First-principles data

r²SCAN gives the (11-20) surface of Mo2C (space group R-3m) (5.9 Å film) a density of states within about 0.2 eV of the Fermi level of 0.792 states/eV per atom. HSE gives a (110)-oriented surface of MgLaSi2 (space group I41/amd, tetragonal) (7.6 Å film) (remark: doubtful) a density of states within about 0.2 eV of the Fermi level of 0.264 states/eV per atom. HISS predicts that a (110)-oriented surface of Hf3Zr2C5 (space group I4/mmm, tetragonal) (9.3 Å film) has a density of states within about 0.2 eV of the Fermi level of 0.087 states/eV per atom. GGA-PBEsol predicts that BaIr (space group R-3m, rhombohedral) (remark: doubtful) has a density of states within about 0.2 eV of the Fermi level of 1.190 states/eV per atom. r²SCAN gives a (0001) film of TaAlSi (about 11 Å thick, with Ge for the outermost Al) (remark: doubtful: the average over energy may be far from the value at the Fermi level itself, and can even change the other way) a density of states within about 0.2 eV of the Fermi level of 0.504 states/eV per atom. HSE gives a (110) film of Sc2HfCu (about 9 Å thick (on the ordered crystal's own axes), with Au for the outermost Cu) a density of states within about 0.2 eV of the Fermi level of 0.789 states/eV per atom. LDA (VWN) predicts that a (110)-oriented surface of NbPd2 (space group I4/mmm, tetragonal) (9.4 Å film) has a density of states within about 0.2 eV of the Fermi level of 0.817 states/eV per atom. r²SCAN predicts that a (110)-oriented surface of PdNi2Zn3 (space group P4/mmm, tetragonal) (5.9 Å film) (remark: doubtful) has a density of states within about 0.2 eV of the Fermi level of 0.405 states/eV per atom.